DFT results

| Compound | Space group | System | expt. | Functional | Result |
|---|---|---|---|---|---|
| hexagonal MoN₂Zn | P6₃/mmc, #194 | +1.5% biaxial strain parallel to (10-10), zero out-of-plane strain | - | LAK | theoretical smallest direct gap 1.701 eV |
| orthorhombic ISY | Pmmn, #59 | - | - | rVV10 | theoretical smallest direct gap 2.451 eV |
| tetragonal Br₄Cl₂Cs₂Ti | I4/mmm, #139 | - | - | DFT-PBEsol | theoretical smallest direct gap 1.456 eV |
| triclinic AlGaMgSSeTe₂ | P1, #1 | +1.5% biaxial strain parallel to (010), zero out-of-plane strain | - | HISS | theoretical smallest direct gap 3.075 eV |
| trigonal Ge₅Si | P3m1, #156 | +1.6% strain along the [0001] axis, no transverse cell relaxation | - | DFT-r2SCAN | theoretical smallest direct gap 0.547 eV |
| MgCd7SSe7 | P3m1 | -1% biaxial strain in the (0001) plane | - | DFT-HSE06 | theoretical smallest direct gap 1.662 eV; total energy per atom referenced to zero strain 1.530 meV per atom; mean biaxial stress (tension positive) -0.876 GPa |
| 3R-indium monoselenide | - | under an applied pressure of 4.5 GPa | InSe (rhombohedral, R3m) at ambient pressure: smallest direct gap = 1.35 eV | DFT (LDA) | theoretical smallest direct gap 0.515 eV |
| trigonal Cd₃Se₂Te | P3m1, #156 | - | - | DFT-HSE06 | theoretical smallest direct gap 0.979 eV |
| monoclinic PScSe₃ | P2₁/m, #11 | - | - | DFT-HSE06 | theoretical smallest direct gap 0.834 eV |
| tetragonal AuC₂Rb | P4/mmm, #123 | -4.5% strain along the [001] axis, no transverse cell relaxation | - | DFT-PBEsol | theoretical smallest direct gap 1.614 eV |
| NaGaSSe | I212121 | - | - | DFT-HSE06 | theoretical smallest direct gap 3.326 eV; mh* (harmonic average over directions) 0.594 mₑ |
| Rb4PdPtH4 | Cmmm | - | - | SCAN0 | theoretical smallest direct gap 2.599 eV |
| Sc3AlN4 | Pm-3m | +3% biaxial strain in the (001) plane | - | HSE12s | theoretical smallest direct gap 1.588 eV |
| Al5AsSb4 | R3m | +2.25% shear strain between [0001] and [11-20] | - | DFT (LDA) | theoretical smallest direct gap 0.343 eV |
| orthorhombic Al₂InP₂Sb | Imm2, #44 | at the lattice parameters of InAl₂P₂As | - | DFT-HSE06 | theoretical smallest direct gap 0.731 eV |
| SrCuInSe3 | P21/m | - | - | revPBE0 | theoretical smallest direct gap 1.799 eV |